First-principles data

| compound | space group | system | method | EA [eV] |
|---|---|---|---|---|
| RuLiF$_{6}$ | R$\bar{3}$ | (0001) surface plane, terminated by a half layer of Li over 3 F, from the bulk band edges | DFT (r2SCAN) | 7.48 |